Calculations on LiAg3Br4 (I-42m) with r2SCAN+rVV10 yield a nearest neighbours (Li–Br) of 2.50 Å and a nearest neighbours (Ag–Br) of 2.68 Å.
Calculations on Pb3In2Br8 (C2/m) with r2SCAN+rVV10 yield a nearest neighbours (Pb–Br) of 2.95 Å and a nearest neighbours (In–Br) of 3.18 Å.
With r²SCAN, we obtain for PdPt5Ga2 (Pbam) a nearest neighbours (Pt–Ga) of 2.74 Å, a nearest neighbours (Pd–Ga) of 2.75 Å and a nearest neighbours (Pt–Pt) of 2.75 Å.
With r²SCAN, we obtain for Pd5Ag2Te (I4mm) a nearest neighbours (Pd–Te) of 2.52 Å and a nearest neighbours (Pd–Ag) of 2.80 Å.
With r²SCAN, we obtain for Mg2In (Immm) a nearest neighbours (Mg–Mg) of 3.09 Å and a nearest neighbours (Mg–In) of 3.13 Å.
Calculations on BaLa2ScO5 (Immm) with r²SCAN yield a nearest neighbours (Sc–O) of 2.02 Å, a nearest neighbours (La–O) of 2.39 Å and a nearest neighbours (Ba–O) of 3.05 Å.
Calculations on BaPd2In (Pmmn) with r²SCAN yield a nearest neighbours (Pd–In) of 2.72 Å and a nearest neighbours (Ba–Pd) of 3.23 Å.
Calculations on C6H12N2O6P2Zn2 (P21/c) with r2SCAN+rVV10 yield a nearest neighbours (H–C) of 1.09 Å, a nearest neighbours (N–C) of 1.48 Å, a nearest neighbours (P–O) of 1.51 Å and a nearest neighbours (Zn–O) of 1.89 Å.
Calculations on LiTl3F4 (Pmn21) with r²SCAN yield a nearest neighbours (Li–F) of 1.85 Å and a nearest neighbours (Tl–F) of 2.43 Å.
With r²SCAN, we obtain for LiCuTe (P4/nmm) a nearest neighbours (Cu–Te) of 2.67 Å and a nearest neighbours (Li–Te) of 2.89 Å.
With r²SCAN, we obtain for Y3In4 (Immm) a nearest neighbours (In–In) of 2.81 Å and a nearest neighbours (Y–In) of 3.20 Å.
Calculations on CuMnCl6 (C2/m) with r2SCAN+U+rVV10 yield a nearest neighbours (Mn–Cl) of 2.27 Å and a nearest neighbours (Cu–Cl) of 2.30 Å.
With r²SCAN, we obtain for LaMgRu (C2/m) a nearest neighbours (Ru–Ru) of 2.52 Å, a nearest neighbours (La–Ru) of 2.53 Å and a nearest neighbours (Mg–Ru) of 2.83 Å.
Calculations on Li2PtF6 (P42/mnm) with r²SCAN yield a nearest neighbours (Pt–F) of 1.94 Å and a nearest neighbours (Li–F) of 1.99 Å.
Calculations on Cs2KPaF8 (I-4m2) with r²SCAN yield a nearest neighbours (Pa–F) of 2.22 Å, a nearest neighbours (K–F) of 2.86 Å and a nearest neighbours (Cs–F) of 2.92 Å.
Calculations on dolomite-type SrMg(CO3)2 with r²SCAN yield a nearest neighbours (C–O) of 1.28 Å, a nearest neighbours (Mg–O) of 2.07 Å and a nearest neighbours (Sr–O) of 2.56 Å.
Calculations on Pt2RhGa (Fmmm) with r²SCAN yield a nearest neighbours (Rh–Ga) of 2.49 Å and a nearest neighbours (Pt–Ga) of 2.53 Å.
With r²SCAN, we obtain for Ca4AuAl (P21/m) a nearest neighbours (Ca–Au) of 2.93 Å and a nearest neighbours (Ca–Al) of 3.10 Å.
Calculations on Hf5Si4 (P63/mcm) with r²SCAN yield a nearest neighbours (Hf–Si) of 2.60 Å and a nearest neighbours (Hf–Hf) of 2.78 Å.
Calculations on Yb3Al5O12 (ytterbium aluminum garnet) (Ia-3d) with r²SCAN yield a nearest neighbours (Al–O) of 1.76 Å and a nearest neighbours (Yb–O) of 2.29 Å.
With r2SCAN+U+rVV10, we obtain for V3SeI3Br4 (P1) a nearest neighbours (V–Se) of 2.45 Å, a nearest neighbours (V–Br) of 2.54 Å and a nearest neighbours (V–I) of 2.72 Å.
With r2SCAN+rVV10, we obtain for Sr2BiAs2 (P4/mbm) a nearest neighbours (Sr–As) of 3.07 Å and a nearest neighbours (Bi–As) of 3.08 Å.
Calculations on CsCeZnS3 (Cmcm) with r2SCAN+rVV10 yield a nearest neighbours (Zn–S) of 2.30 Å, a nearest neighbours (Ce–S) of 2.84 Å and a nearest neighbours (Cs–S) of 3.53 Å.
Calculations on K2Np2HfSe6 (C2/m) with r2SCAN+rVV10 yield a nearest neighbours (Hf–Se) of 2.70 Å, a nearest neighbours (Np–Se) of 2.92 Å and a nearest neighbours (K–Se) of 3.26 Å.
With r²SCAN, we obtain for Ac5As2O10Cl (C2/m) a nearest neighbours (As–O) of 1.77 Å, a nearest neighbours (Ac–O) of 2.41 Å and a nearest neighbours (O–Cl) of 3.44 Å.
With r²SCAN, we obtain for Tl2AgF6 (P42/mnm) a nearest neighbours (Tl–F) of 2.24 Å and a nearest neighbours (Ag–F) of 2.34 Å.
Calculations on Sc4HfPd5 (P4/mmm) with r²SCAN yield a nearest neighbours (Hf–Pd) of 2.82 Å and a nearest neighbours (Sc–Pd) of 2.85 Å.
Calculations on Ni5Si (C2/m) with r²SCAN yield a nearest neighbours (Ni–Ni) of 2.42 Å and a nearest neighbours (Ni–Si) of 2.43 Å.
With r2SCAN+U+rVV10, we obtain for TiOBr (titanium oxybromide) (Pmmn) a nearest neighbours (Ti–O) of 1.96 Å and a nearest neighbours (Ti–Br) of 2.56 Å.
Calculations on Sc6Co5Pt (Cmmm) with r²SCAN yield a nearest neighbours (Sc–Co) of 2.71 Å and a nearest neighbours (Sc–Pt) of 2.77 Å.
Calculations on RbVOF3 (Pbam) with r2SCAN+U yield a nearest neighbours (V–O) of 1.60 Å, a nearest neighbours (V–F) of 1.89 Å and a nearest neighbours (Rb–F) of 2.86 Å.
With r2SCAN+U, we obtain for In2UMoO8 (Cmmm) a nearest neighbours (Mo–O) of 1.97 Å, a nearest neighbours (U–O) of 2.06 Å and a nearest neighbours (In–O) of 2.13 Å.